Computed values

Compound  Symmetry  System  Functional  max. power factor/τ (T = 300 K) [×10¹⁰ W/(m K² s)]  max. power factor/τ (T = 600 K) [×10¹⁰ W/(m K² s)]  max. power factor/τ (T = 900 K) [×10¹⁰ W/(m K² s)]
BaGa₂O₃S  Imm2  CB electrons  r2SCAN+SOC  2.4  6.7  12